At the HSE06 level, Mg3Ga2Se6 [R3] shows a calculated lowest direct bandgap of 2.34 eV, a calculated SOC-corrected band gap of 2.29 eV, a theoretical density of 3.88 g/cm^3 and an E_hull (compound itself excluded from the hull) of 40 meV/atom.
According to r²SCAN's bands fitted to HSE06's (with spin-orbit coupling), orthorhombic AgInS₂ has a HSE06+SOC band gap of the bands used of 1.61 eV.
At the r2SCAN level, Ca2Ga2SiO6(OH)2 [I-42m] shows a ΔEf of -2.48 eV atom⁻¹.
As measured, KNO3 (Pnma) has a formation enthalpy of -1.0213 eV/atom (niter, 298 K). According to r²SCANh, α-KNO₃ has a ΔEf of -1.04 eV atom⁻¹.